With rev-vdW-DF2, we obtain for HI on Ru(0001) with 2.0 preadsorbed CH$_2$CHCHCH$_2$ per nm² (1.02 nm² cell) (remark: this method missed its lab check on clean surfaces) an adsorption energy, with more negative values meaning stronger binding of -0.71 eV.